Calculated properties

Within r2SCAN, Zr₃Ti₂Rh₃ (Immm) is found to have a formation energy of -0.62 eV per atom.
Within r2SCAN, ErCoC (P4₂/mmc) is found to have a formation energy of -0.42 eV per atom.
KCaAlF6 (Imma) was studied in r2SCAN, where its formation energy equals -3.82 eV per atom.
Within r2SCAN+rVV10, C₁₆H₁₂Ca₃N₂O₁₆ (P1̄) is found to have a formation energy of -1.08 eV per atom.
Within r2SCAN+rVV10, LiCuGeS3 (P21/m) is found to have a formation energy of -0.64 eV per atom.
Within r2SCAN, TbBi₂O₄Cl (P4/mmm) is found to have a formation energy of -2.24 eV per atom.
Within r2SCAN+rVV10, NaPaBr₆ (C2/m) is found to have a formation energy of -1.64 eV per atom.
Within r2SCAN, Mg₃HfFe₈ (R3m) is found to have a formation energy of 0.06 eV per atom.
Within r2SCAN+U, Ra₂FeNpO₆ (I4/mmm) is found to have a formation energy of -2.95 eV per atom.
La4Ni (I4/m) was studied in r2SCAN, where its formation energy equals -0.08 eV per atom.
Within r2SCAN+rVV10, BaCuMnTe3 (Cmcm) is found to have a formation energy of -0.88 eV per atom.
Rb3IrH6 (Fm-3m) was studied in r2SCAN, where its formation energy equals -0.44 eV per atom.